Computed values

RPBE//rev-vdW-DF2 run on NbBr3 on Si-terminated NbSi2(10-12) (remark: the same calculation in rev-vdW-DF2 missed its lab check; the surface itself rearranges) finished: adsorption energy E_ads (negative = bound) = -3.11 eV, formation energy relative to Nb(s), HBr(g) and H2(g) = -3.86 eV
scalar-relativistic ωB97M-V run on Pd + Sb system (two neutral atoms in free space), lowest-energy electronic solution found, classical scattering integral over the repulsive part of the pair potential, energy as ECM (remark: not checked against measurements) finished: elastic momentum-transfer cross section Qm at 100 eV = 5.34 Å², elastic momentum-transfer cross section Qm at 300 eV = 3.51 Å², elastic momentum-transfer cross section Qm at 1000 eV = 1.96 Å², elastic momentum-transfer cross section Qm at 3000 eV = 1.07 Å²